Calculated properties

Compound & System & Theory & Remark & Result \\
\hline
brookite TiO2 with 1 Al for Ti and 1 F for O in 16 formula units & energetically preferred among sampled configurations, mechanically free, P1 structure & r2SCAN+rVV10 & not checked against measurements; the brookite cell's phonons weren't tested & mean bond length of Ti 1.939 Å; effective coordination number of Ti 5.7; mean bond length of Al 1.893 Å; effective coordination number of Al 6 \\
TiO2 (anatase, 8 f.u. cell, 1 Zr in place of Ti) & fully optimized at 0 GPa, P-42m space group & r2SCAN+rVV10 & not checked against measurements & mean bond length of Ti 1.949 Å; shortest bond of Ti 1.898 Å; effective coordination number of Ti 5.9; largest displacement of Ti from its ideal site 0.08 Å; mean bond length of Zr 2.060 Å; shortest bond of Zr 2.036 Å \\
a (100) superlattice of rutile TiO2 and SnO2 & 1 and 3 cation planes in turn, stress-free, space group P2 & r2SCAN+rVV10 & not checked against measurements & mean bond length of Ti 1.948 Å; shortest bond of Ti 1.870 Å; effective coordination number of Ti 5.3; largest displacement of Ti from its ideal site 0.18 Å; mean bond length of Sn 2.055 Å; shortest bond of Sn 2.048 Å \\
anatase TiO2 with 1 Zn for Ti and 2 interstitial H in 8 formula units & lowest arrangement found, stress-free, space group P1 & r2SCAN+rVV10 & not checked against measurements & mean bond length of Ti 1.944 Å; shortest bond of Ti 1.845 Å; effective coordination number of Ti 5.8; largest displacement of Ti from its ideal site 0.13 Å; mean bond length of Zn 2.060 Å; shortest bond of Zn 2.019 Å \\
rutile TiO2–HfO2 with (100) superlattice ordering & 2 and 1 cation planes in turn, stress-free, space group Pnn2 & r2SCAN+rVV10 & not checked against measurements; the rutile cell can't hold a distortion that may lower it & mean bond length of Ti 1.951 Å; shortest bond of Ti 1.870 Å; effective coordination number of Ti 5.6; largest displacement of Ti from its ideal site 0.16 Å; mean bond length of Hf 2.064 Å; shortest bond of Hf 2.048 Å \\
Hf-substituted rutile TiO2 (1 Hf_Ti per 8-f.u. cell) & epitaxial (110) film fully strained on MoO2, monoclinic Cm phase & r2SCAN+rVV10 & not checked against measurements; for one orientation of the dopants & mean bond length of Ti 1.915 Å; shortest bond of Ti 1.811 Å; effective coordination number of Ti 5.4; largest displacement of Ti from its ideal site 0.30 Å; mean bond length of Hf 2.043 Å; shortest bond of Hf 2.017 Å \\
TiO2 (anatase, 16 f.u.) with 4 of the Ti sites occupied by Al and 2 of the O sites vacant & lowest-energy configuration found, relaxed to zero stress, space group P-1 & r2SCAN+rVV10 & not checked against measurements; a lower form of the anatase cell exists & mean bond length of Ti 1.917 Å; effective coordination number of Ti 5.3; mean bond length of Al 1.837 Å; effective coordination number of Al 4.9 \\
anatase-type TiO2 containing 1 oxygen vacancy and 2 Ti-site Dy for every 12 formula units & energetically preferred among sampled configurations, mechanically free, P1 structure & r2SCAN+rVV10 & not checked against measurements; the anatase cell is partly reconstructed & mean bond length of Ti 1.914 Å; effective coordination number of Ti 5.1; mean bond length of Dy 2.295 Å; effective coordination number of Dy 6.8 \\